First-principles data

r2SCAN ΔSCF on HSE06 geometries gives an added Al atom (bonded to 4 O at 1.77 to 1.83 Å; 1.7 Å into the orthorhombic Hf0.5Zr0.5O2 from the interface) at an O vacancy with 2 Al in place of Hf and Zr beside it (charge 0; 1.1 Å into the orthorhombic Hf0.5Zr0.5O2 from the interface) in a stack of orthorhombic Hf0.5Zr0.5O2(100) on amorphous SiO2 (remark: atoms' shifts narrowly missed their lab check; one small model of the interface; the alloy is an ordered stand-in) a core-level Al 2p binding energy (from the valence band maximum of orthorhombic Hf0.5Zr0.5O2, calibrated to one measured line) of 72.47 eV.
ωB97X-D3(BJ) predicts that an intermediate of the gas-phase ligand exchange MoOF4 + Al(N(CH3)2)3 → MoO(N(CH3)2)F3 + Al(N(CH3)2)2F (singlet, with both the old and the new bonds) has a Mo–F distance (bond broken in the reaction) of 2.23 Å, a Mayer bond order of the Mo–F bond broken in the reaction of 0.32, an Al–N distance (bond broken in the reaction) of 2.01 Å, a Mayer bond order of the Al–N bond broken in the reaction of 0.51, a Mo-N internuclear distance for the bond formed in going from reactants to products of 2.12 Å and a Mayer bond order of the Mo–N bond formed in the reaction of 0.72.